DFT results

* the reaction HCOOH* → HCOO* + H* on Ru(0001) precovered with 1.3 PhEt per nm², 1.59 nm² cell, PhEt: ethylbenzene: r2SCAN+rVV10//rev-vdW-DF2 (remark: the same calculation in rev-vdW-DF2 missed its lab check on clean surfaces' barriers; any barrier to entering the layer is left out) saddle-point energy with respect to the gaseous reactant -0.68 eV
* the reaction Rh(acac)(cod)* → Rh(cyclo[CH2CH2CHCHCH2CHCHCH])(acac)* + H* on Rh(111) precovered with 5.1 H per nm², 1.57 nm² cell, acac: acetylacetonate, cod: 1,5-cyclooctadiene: RPBE//rev-vdW-DF2 (remark: any barrier to entering the layer is left out) saddle-point energy with respect to the gaseous reactant 1.84 eV
* N2H4(ads) → 2 NH2(ads) on Mo(110) with 10.7 preadsorbed F atoms per nm², 1.12 nm² cell: rev-vdW-DF2 (remark: this method missed its lab check on clean surfaces' barriers; the layer has a lower arrangement that the search missed; any barrier to entering the layer is left out) saddle-point energy with respect to the gaseous reactant -1.48 eV
* POF3* → PF3* + O* on Ir(111) precovered with 2.9 × 10¹⁴ PF3 cm⁻², 1.03 nm² cell: RPBE//rev-vdW-DF2 (remark: any barrier to entering the layer is left out) saddle-point energy with respect to the gaseous reactant 0.64 eV